Calculated properties

According to G0W0@ωB97X-D3(BJ)//ωB97X-D3(BJ), gaseous Ni(O2CH) (name: (formato)nickel) (remark: not checked against measurements) has a binding energy of occupied level 13 (counted from the highest, with levels of like energy grouped) of 14.9 eV, a binding energy of occupied level 14 (counted from the highest, with levels of like energy grouped) of 15.6 eV, a binding energy of occupied level 15 (counted from the highest, with levels of like energy grouped) of 15.8 eV, a binding energy of occupied level 16 (counted from the highest, with levels of like energy grouped) of 16.6 eV, a binding energy of occupied level 17 (counted from the highest, with levels of like energy grouped) of 19.8 eV and a binding energy of occupied level 18 (counted from the highest, with levels of like energy grouped) of 30.0 eV. At the r2SCAN on HSE06 geometries level, the V_Ge-Ga_Ge associate in Ge (at the measured lattice, charge 0, spin 1/2, about Cs symmetry, nucleus: Ge with 3 Ge at 2.48 to 2.53 Å, 3.58 Å from the atom with the most spin, mean of 2 alike) (remark: sensitive to the k-mesh) shows a net spin on the atom (in its Voronoi cell) of 0.043 electrons. According to PBEsol on rescaled r2SCAN geometries, an unsupported (0001) film with a thickness of 1.3 nm, made of TaN (P-6m2) (9 atomic layers thick, Ta-terminated top and bottom, top side covered with 6.7 ordered N adatoms per nm², current in the [11-20] direction at 300 K) (remark: not checked against measurements; a slightly lower magnetic state may exist) has a ballistic conductance per width (Fermi level shifted by -0.2 eV) of 9.21 G₀/nm, a ballistic conductance per width (Fermi level shifted by -0.1 eV) of 8.83 G₀/nm, a ballistic conductance per width (Fermi level shifted by +0.1 eV) of 7.04 G₀/nm and a ballistic conductance per width (Fermi level shifted by +0.2 eV) of 6.69 G₀/nm. At the hybrid DFT (HSE06) level, Os_Al in AlN (M_tot = 1 μ_B at q = 0, M_tot = 2 μ_B at q = -1) shows a mass-weighted displacement ΔQ between the charge states (0/-1) of 1.31 amu^½ Å and a largest displacement of an atom between the charge states (0/-1) of 0.12 Å. According to HSE06 on r2SCAN+rVV10 geometries, Hf0.5Zr0.5O2 (Pca2₁) doped with Ce at 12.5% of the cation sublattice ((001) film, 0% biaxial strain, Hf14Zr14Ce4O64 SQS cell, homogeneous polarization switching with polar and spacer layers interchanged) (remark: not checked against measurements) has a switching barrier of 40.1 meV per formula unit. According to ωB97M-V//r2SCAN+rVV10, the etch step *Hf + *OH + HF(g) + HF(g) → *Hf-F + HF(g) + H2O(g) (HF turning OH into H2O, with a second HF as the proton's relay) on hydroxylated m-HfO2 (001) surface, bridging OH density 7.6 nm⁻² (1.06 nm² surface cell) (remark: not checked against measurements; a better way to the gas may need less) has a desorption energy of both gaseous products of 1.95 eV. According to DFT-PBEsol, diffusion of Co along the (11-23)[1-100] symmetric tilt GB in hcp Ru (remark: the same calculation in r2SCAN missed its lab check; may depend on the cell's width) has an activation energy including any defect formation (along [11-2-2]) of 2.62 eV, an activation energy in the easiest direction minus the bulk's of -3.47 eV and an activation energy in the easiest direction minus the bulk's, plus the segregation energy of -3.72 eV. At the r2SCAN+rVV10 level, a loss peak (mostly the free O-H stretch of hydrogen-bonded OH2 bonded to Mg) in the infrared difference spectrum (after less before, reacting groups only, field normal to the surface, 20 cm-1 line width) of the step Mg-O-H* + HfCl4 → Mg-O-HfCl3* + HCl (earlier: MgCp2 binds at O-H and loses Cp as CpH, then H2O replaces the grafted group's Cp with OH, releasing CpH) on α-cristobalite SiO2(101) with 4.9 single silanols per nm² (1.6 nm² cell) (remark: not checked against measurements; other bonds also changed, which the equation doesn't show; the product may have lower forms) shows an infrared intensity lost (per cell, as that of one line of the same height) of 6.6 km/mol. At the LAK on r2SCAN geometries level, an O atom (bonded to 2 In and 2 Zn; 2.98 Å from the defect) at interstitial H (charge +1; as a hydroxyl; nearest metals Zn at 2.4 Å, Zn at 2.4 Å, Zn at 2.5 Å, Zn at 2.6 Å and Zn at 2.7 Å) in amorphous indium zinc oxide with an atomic In:Zn ratio of 1:5 (remark: such values missed their lab check; a learned potential made the glass; includes a lasting rearrangement of the glass) shows a quadrupole coupling C_Q of ¹⁷O of -2.10 MHz. According to r2SCAN-D4//ωB97X-D3(BJ), gaseous Ni(Me-amd)(SiH3) (Me-amd: N,N'-dimethylacetamidinate) (remark: the singlet is spin-contaminated, so the true gap may be twice this) has an energy of the singlet relative to the triplet of 19.8 kJ/mol. At the harmonic transition-state theory on rev-vdW-DF2 level, the surface reaction HCOOH_ads → COOH_ads + H_ads on Mo(110) with 5.3 × 10¹⁴ cm⁻² of preadsorbed I (surface cell area 1.12 nm²) (remark: this method missed its lab check on clean surfaces' barriers; the barrier may be too high, as the path starts above the reactants' lowest state; the layer rearranges into a higher form than its reference, and a lower one may exist; any barrier to entering the layer is left out) shows a log10 of the reaction probability per collision from the gas (300 °C, if the layer doesn't block it) of -0.2. At the HSE06 (relaxed in HSE06) level, V_O in a-In-Si-O (In:Si = 5:1) (remark: a learned potential made the glass; not checked against measurements) shows a standard deviation over sites of the lowest single-hop barrier (charge +2, the vacancy moves) of 0.43 eV. At the rev-vdW-DF2 level, parallel-stacked bilayer GaS halfway between the AbbA BccB and AbbA CaaC stackings (-4% in-plane biaxial strain, sites labeled bottom to top, uppercase for anions and lowercase for cations) (remark: not checked against measurements) shows an energy relative to AbbA BccB stacking of 10.76 meV per unit cell and an interlayer spacing between the facing atomic planes of 3.263 Å. According to hybrid DFT (HSE06), a near-interface V_Ga at the Al2O3/In0.5Ga0.5As(001) interface, As-terminated (5.4 Å into the In0.5Ga0.5As from interface 2, the lower As-terminated (001) face of In0.5Ga0.5As against Al2O3, at a site bonded to 4 As, Fermi level at the VBM of In0.5Ga0.5As, against α-Ga) (remark: one site in one model; the defect moves or rebonds away from this site; includes a wider rearrangement of the stack; a hybrid's energy for a metal is a doubtful reference; not checked against measurements) has a formation energy (charge 0) of 3.00 eV and a formation energy (charge -1) of 3.27 eV. According to hybrid DFT (HSE06), Os_Zr in baddeleyite (ZrO2) (charge 0, spin 1, about C1 symmetry, nucleus: Os with 6 O at 1.92 to 2.15 Å, part of the defect and with the most spin) (remark: transition-metal guests' couplings missed their lab check; much of the isotropic part may be the PAW potential's error; the PAW potential made test molecules' isotropic parts too large; the orbital term is left out, and may be large; the isotropic part lacks core polarization; in a test radical the isotropic part was over 25% off the all-electron value) has an isotropic ¹⁸⁹Os hyperfine coupling a of -317 MHz. According to DFT-PBEsol, C in an interstitial site at the N-terminated wurtzite-AlN(000-1)/Al3Sc(111) coincidence interface (interfacial solute density of one atom per 1.16 nm², 4:13 surface cells in coincidence at 13.9°, AlN side strained by 3.2% and 3.2%) (remark: the same calculation in r2SCAN missed its lab check; an idealized interface, with no sites tried inside the AlN; the conductor would break within itself first; the fracture surfaces are metastable; includes a transfer of charge that parted faces wouldn't have) has a Rice-Wang change in the work of separation per solute atom (negative if embrittling) (solute on the AlN fracture surface) of -1.79 eV.